Calculated properties

formula  case  functional  remark  segregation energy from its most stable site in bulk Cu (negative if bound) (most stable site) [eV]
Ta at the Σ9 (221)[1-10] symmetric tilt grain boundary in fcc Cu  1.3 solute atoms per nm²  RPBE  the same calculation in r2SCAN missed its lab check  -0.18